Calculated properties

Formula  Case  Theory  Remark  Segregation energy from its most stable site in bulk Cu (negative if bound) [eV]
O diffusion along the coincidence interface of Cu(111) with Al-terminated wurtzite AlN(0001)  matched at 13:9 surface cells, rotated by 13.9°, AlN strained by -2.2% and -2.2%  r²SCAN  this method missed its lab check; an idealized interface  -2.73